Computed values

Task: estimate the r2SCAN result for a neutral Sc vacancy in LaScGa6 (P4/mmm) (32-atom cell, from the pure elements).
Answer: formation energy 2.58 eV

Q: What does r2SCAN give for the (10-10) surface of Ir2B3 (P63/mmc) (8.0 Å film)?
A: The surface energy is 1.78 J/m2.

Task: estimate the PET-OMAD-S (machine-learned potential) result for Hf₂Zr₂NbN₅ (Imm2).
Answer: shear modulus (Hill average) 136.4 GPa, Young's modulus (Hill average) 348.1 GPa, Poisson's ratio (Hill average) 0.276, longitudinal speed of sound in a polycrystal 6.553 km/s, transverse speed of sound in a polycrystal 3.647 km/s and elastic Debye temperature 537.7 K

Task: estimate the r2SCAN result for neutral C in an interstitial position (Cᵢ) in TiNi₂Al₅ (I4/mmm) (32-atom host supercell).
Answer: largest shift of a host atom 0.106 Å

Task: estimate the HISS result for Ir-site Co (Co_Ir) in IrAl₃ (P6₃/mmc) (x_Co = 25%).
Answer: density of states within about 0.4 eV of the Fermi level 0.148 states/eV per atom

Q: What does r2SCAN give for a neutral Te monovacancy (V_Te) (6-fold site) in PdSnTe₄ (P2/m) (24-atom supercell, referenced to the pure elements)?
A: The formation energy is 0.90 eV.

Task: estimate the PBEsol result for a neutral Zn-on-La antisite in La2RuZn3 (R-3m) (24-atom cell, from the pure elements).
Answer: formation energy 0.58 eV

Q: What does HSE06 give for a thin (100)-oriented layer of Rb₂MgHF₃ (~10 Å slab cut parallel to {100} of the tetragonal parent structure, with K occupying the outermost Rb sites)?
A: The calculated smallest direct gap is 5.034 eV.

Q: What does HISS give for Ga₄AlSb₅(100) surface (I4̄) (9.7 Å thin film)?
A: The ionization energy is 5.28 eV.

Task: estimate the r2SCAN result for Y₄N₂STeSe (Cm).
Answer: mean electron effective mass 0.67 m_e

Q: What does PBEsol give for Ba₃MnSb₂O₆(101̄0) surface (P3̄m1) (15.0 Å thin film)?
A: The density of states within about 0.2 eV of the Fermi level is 0.173 states/eV per atom and the spin polarisation near the Fermi level is 23.60 %.

Task: estimate the vdW-DF3-opt2 result for the (100) surface of CaBiS2Br (C2/m) (13.2 Å film).
Answer: calculated smallest direct gap 1.263 eV

Q: What does r2SCAN+D3(BJ) give for Hf-site Zr (Zr_Hf) in MgV₂HfO₆ (R3) (1 of 4 replaced) (remark: doubtful: it includes the strain energy of another functional's geometry)?
A: The substitution energy is 0.19 eV.

Q: What does PBEsol+DMFT give for MgTi₄InN₂ (P6̄m2)?
A: The largest lasting moment of a d shell in the paramagnet is 0.135 μB, the largest instantaneous moment of a d shell is 1.587 μB and the mass enhancement of the quasiparticles is 1.214.

Task: estimate the HSE06 result for Pt-site Cu (Cu_Pt) in BaPtGe₃ (I4mm) (1 of 5 replaced).
Answer: substitution energy 1.74 eV

Q: What does PBEsol give for WCoNi₂(100) surface (I4/mmm) (5.2 Å thin film)?
A: The work function is 4.81 eV.